First-principles data

Within r²SCAN, TiCo2Ni (space group I-4m2) (remark: doubtful) is found to have a ΔEf of -0.25 eV per atom.

SnCd3STe3 (space group P3m1) was studied in HSE, where its calculated Eg (direct) equals 1.755 eV.

Within MACE-MPA-0 (machine-learned potential), SnSi4O9 (space group C2) is found to have a ΔEf of -2.63 eV per atom.

AgAlGeS4 (space group I-4) (+2% uniaxial strain along [001], other dimensions held) was studied in HSE, where its optical absorption threshold at 10 per micron equals 3.570 eV, its reflectance R at λ = 589 nm equals 18.83 %, its refractive index at a wavelength of 589 nm equals 2.533, its Im(ñ) at 589 nm equals 0.000, its refractive index at a wavelength of 193 nm equals 2.718 and its Im(ñ) at 193 nm equals 1.870.